Calculated properties

## non-crystalline In–Ga–Zn oxide with [In]:[Ga]:[Zn] = 1:3:2, Ga atom (neighbours O at 1.82, 1.85, 1.94 and 1.94 Å; nearest metal Zn at 2.94 Å; 7.2 Å from the defect) at an O vacancy (charge +1; the missing O was bonded to 2 Ga and 1 Zn; nearest metals Zn at 2.0 Å, Ga at 2.3 Å, Ga at 2.4 Å, Ga at 3.0 Å and In at 3.4 Å)
HSE06 on r²SCAN geometries results
remark: not checked against measurements; a learned potential made the glass; this method's Ga and In couplings were 30 to 70% too small in two measured radicals; the isotropic part lacks core polarization; this form is never the stable one in HSE06
isotropic average Tr(A)/3 of the ⁶⁹Ga hyperfine tensor: 44.0 MHz
smallest-magnitude principal component of the ⁶⁹Ga HFC tensor: 42.2 MHz
⁶⁹Ga hyperfine tensor eigenvalue of second-largest magnitude: 42.3 MHz
⁶⁹Ga hyperfine tensor eigenvalue of greatest magnitude: 47.7 MHz

## amorphous InGaZnO4 (cooled at 3 K/ps), Ga atom (neighbours O at 1.83, 1.91, 1.91, 1.99 and 2.13 Å; H at 2.13 Å; nearest metal Ga at 2.89 Å; 2.13 Å from the defect) at interstitial H (charge 0; as H on metal; nearest metals In at 2.0 Å, Ga at 2.1 Å, Ga at 2.7 Å, Ga at 2.7 Å and In at 2.8 Å)
LAK on r²SCAN geometries results
remark: a learned potential made the glass; the structure isn't a minimum in HSE06; the isotropic part lacks core polarization; this form is never the stable one in HSE06
isotropic average Tr(A)/3 of the ⁶⁹Ga hyperfine tensor: -73.1 MHz
smallest-magnitude principal component of the ⁶⁹Ga HFC tensor: -68.3 MHz
⁶⁹Ga hyperfine tensor eigenvalue of second-largest magnitude: -75.3 MHz
⁶⁹Ga hyperfine tensor eigenvalue of greatest magnitude: -75.7 MHz

## non-crystalline In–Ga–Zn oxide with [In]:[Ga]:[Zn] = 1:2:1, Ga atom (neighbours O at 1.85, 1.86 and 1.92 Å; nearest metal Zn at 2.85 Å; 1.82 Å from the defect) with the most spin in its sphere at an O vacancy (charge +1; the missing O was bonded to 2 Ga and 1 Zn; nearest metals Zn at 1.8 Å, Ga at 1.8 Å, Ga at 2.9 Å, Ga at 3.2 Å and Ga at 3.2 Å)
HSE06 on r²SCAN geometries results
remark: not checked against measurements; a learned potential made the glass; this method's Ga and In couplings were 30 to 70% too small in two measured radicals; the isotropic part lacks core polarization; this form is never the stable one in HSE06
isotropic average Tr(A)/3 of the ⁶⁹Ga hyperfine tensor: 2255 MHz
smallest-magnitude principal component of the ⁶⁹Ga HFC tensor: 2174 MHz
⁶⁹Ga hyperfine tensor eigenvalue of second-largest magnitude: 2174 MHz
⁶⁹Ga hyperfine tensor eigenvalue of greatest magnitude: 2416 MHz

## non-crystalline In–Ga–Zn oxide with [In]:[Ga]:[Zn] = 2:3:1, Ga atom (neighbours O at 1.85, 1.88 and 1.91 Å; nearest metal Ga at 3.00 Å; 2.28 Å from the defect) with the most spin in its sphere at an O vacancy holding one H (charge 0; as H on metal; the missing O was bonded to 1 In, 1 Ga and 1 Zn; nearest metals In at 1.9 Å, Zn at 2.1 Å, Ga at 2.3 Å, In at 3.3 Å and In at 3.4 Å)
LAK on r²SCAN geometries results
remark: not checked against measurements; a learned potential made the glass; it may ionize in a larger cell; the isotropic part lacks core polarization; this form is never the stable one in HSE06
isotropic average Tr(A)/3 of the ⁶⁹Ga hyperfine tensor: 3603 MHz
smallest-magnitude principal component of the ⁶⁹Ga HFC tensor: 3516 MHz
⁶⁹Ga hyperfine tensor eigenvalue of second-largest magnitude: 3517 MHz
⁶⁹Ga hyperfine tensor eigenvalue of greatest magnitude: 3775 MHz

## a-Ga2O3, Ga atom (neighbours O at 1.83, 1.84 and 1.91 Å; H at 1.58 Å; nearest metal Ga at 3.04 Å; 1.58 Å from the defect) at an O vacancy holding one H (charge 0; as H on metal; the missing O was bonded to 3 Ga; nearest metals Ga at 2.2 Å, Ga at 2.4 Å, Ga at 2.6 Å, Ga at 3.1 Å and Ga at 3.3 Å)
DFT-r2SCAN results
remark: not checked against measurements; a learned potential made the glass; this method's Ga and In couplings were 30 to 70% too small in two measured radicals; the isotropic part lacks core polarization; this form is never the stable one in HSE06
isotropic average Tr(A)/3 of the ⁶⁹Ga hyperfine tensor: 11.0 MHz
smallest-magnitude principal component of the ⁶⁹Ga HFC tensor: 5.5 MHz
⁶⁹Ga hyperfine tensor eigenvalue of second-largest magnitude: 5.6 MHz
⁶⁹Ga hyperfine tensor eigenvalue of greatest magnitude: 22.0 MHz

## amorphous Ga-Zn oxide (Ga:Zn = 5:1), Ga atom (neighbours O at 1.81, 1.84, 1.85 and 1.91 Å; H at 2.04 Å; nearest metal Zn at 3.04 Å; 2.04 Å from the defect) at interstitial H (charge 0; as H on metal; nearest metals Ga at 2.0 Å, Ga at 2.1 Å, Ga at 2.3 Å, Ga at 2.5 Å and Ga at 3.0 Å)
DFT-r2SCAN results
remark: a learned potential made the glass; this method's Ga and In couplings were 30 to 70% too small in two measured radicals; the isotropic part lacks core polarization; this form is never the stable one in HSE06
isotropic average Tr(A)/3 of the ⁶⁹Ga hyperfine tensor: -129 MHz
smallest-magnitude principal component of the ⁶⁹Ga HFC tensor: -120 MHz
⁶⁹Ga hyperfine tensor eigenvalue of second-largest magnitude: -133 MHz
⁶⁹Ga hyperfine tensor eigenvalue of greatest magnitude: -135 MHz

## amorphous In-Ga oxide (In:Ga = 1:5), Ga atom (neighbours O at 1.86, 1.89 and 1.89 Å; nearest metal Ga at 2.86 Å; 1.94 Å from the defect) with the most spin in its sphere at an O vacancy holding one H (charge 0; as H on metal; the missing O was bonded to 3 Ga; nearest metals Ga at 1.9 Å, Ga at 1.9 Å, Ga at 2.0 Å, Ga at 3.1 Å and Ga at 3.6 Å)
HSE06 on r²SCAN geometries results
remark: not checked against measurements; a learned potential made the glass; this method's Ga and In couplings were 30 to 70% too small in two measured radicals; the isotropic part lacks core polarization; this form is never the stable one in HSE06
isotropic average Tr(A)/3 of the ⁶⁹Ga hyperfine tensor: 3932 MHz
smallest-magnitude principal component of the ⁶⁹Ga HFC tensor: 3839 MHz
⁶⁹Ga hyperfine tensor eigenvalue of second-largest magnitude: 3841 MHz
⁶⁹Ga hyperfine tensor eigenvalue of greatest magnitude: 4115 MHz

## amorphous oxide of Ga and Zn in the atomic ratio 2:1, Ga atom (neighbours O at 1.82, 1.85, 1.85 and 1.87 Å; nearest metal Ga at 3.03 Å; 2.55 Å from the defect) at interstitial H (charge 0; as H on metal; nearest metals Zn at 1.7 Å, Ga at 1.9 Å, Ga at 2.6 Å, Zn at 2.8 Å and Ga at 3.4 Å)
DFT-r2SCAN results
remark: a learned potential made the glass; the structure isn't a minimum in HSE06; this method's Ga and In couplings were 30 to 70% too small in two measured radicals; the isotropic part lacks core polarization; this form is never the stable one in HSE06
isotropic average Tr(A)/3 of the ⁶⁹Ga hyperfine tensor: -28.4 MHz
smallest-magnitude principal component of the ⁶⁹Ga HFC tensor: -27.7 MHz
⁶⁹Ga hyperfine tensor eigenvalue of second-largest magnitude: -28.5 MHz
⁶⁹Ga hyperfine tensor eigenvalue of greatest magnitude: -28.9 MHz